{"compound": "reaction Al(iPr-amd)(C2H5)* → Al(iPr-amd)* + C2H5* on Al-terminated NiAl(100)", "system": "iPr-amd: N,N'-diisopropylacetamidinate", "method": "harmonic transition-state theory on r2SCAN+rVV10//rev-vdW-DF2", "remark": "the same calculation in rev-vdW-DF2 missed its lab check on barriers; the barrier may be far too high, as the top wasn't joined to the reactant; no saddle, as the path falls straight to the products", "log10(k_f/s⁻¹) at 200 °C": 1.4, "log10(k_f/s⁻¹) at 300 °C": 3.8, "log10(k_f/s⁻¹) at 400 °C": 5.5, "lg(k_rev/s⁻¹) at 300 °C, site-normalised, unit coverages": 2.6}
{"compound": "N2H4* → 2 NH2* on F-precovered Ir(111) (7.8 F/nm²)", "system": "surface cell area 1.03 nm²", "method": "harmonic transition-state theory on rev-vdW-DF2", "remark": "this method missed its lab check on clean surfaces' barriers", "log10(k_f/s⁻¹) at 200 °C": 6.8, "log10(k_f/s⁻¹) at 300 °C": 8.0, "log10(k_f/s⁻¹) at 400 °C": 9.0, "lg(k_rev/s⁻¹) at 300 °C, site-normalised, unit coverages": 6.6}